| crystal | space group | system | method | remark | result | experiment |
|---|---|---|---|---|---|---|
| monoclinic CoI<sub>3</sub> | C2/m | uniaxial [010] strain of +1.6%, laterally clamped | DFT (LDA) | - | hole mass (harmonic mean over directions) 1.332 m_e; energy relative to the unstrained cell 1.712 meV/atom; uniaxial stress, positive in tension 1.200 GPa | - |
| PbMn2F6 | P-31m | - | DFT-PBEsol | doubtful | hole mass (harmonic mean over directions) 2.783 m_e | - |
| orthorhombic SeO<sub>2</sub> (selenium dioxide) | P2<sub>1</sub>2<sub>1</sub>2<sub>1</sub> | [100]–[001] shear strain: +3.6% | rev-vdW-DF2 | doubtful | hole mass (harmonic mean over directions) 3.484 m_e | - |
| monoclinic BaAgN | C2/c | - | DFT-PBEsol | doubtful: the gap is so narrow that the bands may be inverted | hole mass (harmonic mean over directions) 0.586 m_e | - |
| Sb4S3Se2Te | P3m1 | - | MVS | - | hole mass (harmonic mean over directions) 2.244 m_e | - |
| monoclinic SnPt<sub>3</sub>S<sub>8</sub> | C2/m | - | GFN1-xTB (tight binding) | - | hole mass (harmonic mean over directions) 0.995 m_e | - |
| triclinic C<sub>20</sub>H<sub>10</sub>N<sub>2</sub> | P-1 | 2 GPa | r²SCAN+D3(BJ) | doubtful | hole mass (harmonic mean over directions) 2.414 m_e | - |
| hexagonal CsCdSb | P6<sub>3</sub>mc | - | DFT-r2SCAN | doubtful: the gap is so narrow that the bands may be inverted | hole mass (harmonic mean over directions) 0.103 m_e | - |
| rhombohedral LiLa<sub>2</sub>FeO<sub>6</sub> | R-3 | under biaxial strain of -3% in the (11-20) plane | DFT-PBEsol | not the ground state; doubtful | hole mass (harmonic mean over directions) 1.027 m_e | - |
| triclinic C<sub>10</sub>H<sub>12</sub>P<sub>2</sub>O<sub>4</sub> | P-1 | 1 GPa | r²SCAN+D3(BJ) | - | hole mass (harmonic mean over directions) 1.823 m_e | - |
| rhombohedral LaH<sub>2</sub>Br | R-3m | - | r²SCAN+D3(BJ) | doubtful: two programs disagree under rev-vdW-DF2 | hole mass (harmonic mean over directions) 0.565 m_e | - |
| orthorhombic BaNb<sub>2</sub>O<sub>6</sub> (barium metaniobate) | Pmma | - | DFT-PBEsol | - | hole mass (harmonic mean over directions) 1.988 m_e | - |
| S | P21/c | at 2 GPa | rev-vdW-DF2 | doubtful | hole mass (harmonic mean over directions) 1.248 m_e | - |
| hexagonal diamond Si | P63/mmc | +0.75% shear strain between [11-20] and [0001] | mBJ | - | hole mass (harmonic mean over directions) 0.306 m_e | unstrained Si (Fd-3m): hole mass = 0.56 m_e (single value) |
| C4H4Cl2 | P-1 | at 4.5 GPa | rVV10 | doubtful | hole mass (harmonic mean over directions) 1.770 m_e | - |
| orthorhombic HfGe<sub>2</sub>SiO<sub>8</sub> | Pmmn | - | DFT-r2SCAN | - | hole mass (harmonic mean over directions) 1.538 m_e; median energy of the optical transitions 11.12 eV | - |